Computed values

Within HSE06 on r2SCAN geometries, crystalline AlSb (F-43m) containing 6.25 Cd_Al impurities per hundred Al sites (1.1×10²¹ cm⁻³) (periodic array of neutral dopants, at the undoped r2SCAN+rVV10 lattice, no spin-orbit coupling) (remark: this method missed its lab check) is found to have a computed change in the band gap on doping (between the host-like band edges) of -0.086 eV.
Within r2SCAN with a full core hole, an O atom (neighbours Zn at 1.99 Å (which has 4 O), In at 2.13 Å (5 O), In at 2.14 Å (5 O), In at 2.15 Å (5 O); 2.81 Å from the defect) at an O vacancy (charge +2; the missing O was bonded to 3 In and 1 Zn; nearest metals In at 2.0 Å, Zn at 2.2 Å, In at 2.4 Å, In at 2.5 Å and In at 3.5 Å) in amorphous In-Zn oxide (In:Zn = 1:1) (remark: such values missed their lab check; a learned potential made the glass) is found to have a shift of the onset of the O K-edge absorption (relative to the same atom without the defect) of -0.14 eV and a shift of the centroid of the O K-edge absorption (relative to the same atom without the defect) of -0.01 eV.